Simulation summary

Q: What does rev-vdW-DF2 give for Rh(acac)(cod) adsorbed on Rh(100) (acac: acetylacetonate, cod: 1,5-cyclooctadiene) (remark: some starts fell apart, so it may be short-lived)?
A: The longest carbon-oxygen bond length in the adsorbate is 1.37 Å, the longest rhodium-carbon bond length in the adsorbate is 2.19 Å and the carbon–hydrogen bond length in the adsorbate is 1.16 Å.